At the DFT (PBEsol) level, high quartz (silica) (remark: doubtful) shows a hole effective mass (harmonic mean over directions) of 2.768 m0.
At the PET-OMat-S (machine-learned potential) level, ordered Ga$_{1.5}$Al$_{1.5}$PN$_{2}$ (space group #8) shows a cell volume per atom of 13.8 Å3/atom.
According to MACE-MPA-0 (machine-learned potential), Si$_{2}$GeO$_{6}$ (space group #5) has a cell volume per atom of 13.6 Å3/atom.
At the PBE0@PBE level, SrAl$_{2}$B$_{2}$O$_{7}$ (space group #155) (on the lattice of BaAl2B2O7) shows a calculated E$_{g}$ of 6.96 eV.